Calculated properties

crystal  case  theory  remark  E_ads of the molecule (negative = bound) [eV]
pristine TiN(100)  tricarbonyl(cycloheptatriene)molybdenum adsorbed on a full inhibitor layer of aniline (bound by aniline → C6H6N* + ½ H2; 4.5 per nm²), less one molecule per cell,, 1.78 nm² cell  rev-vdW-DF2//r2SCAN+rVV10  not checked against measurements; its electronic state is in doubt  -0.71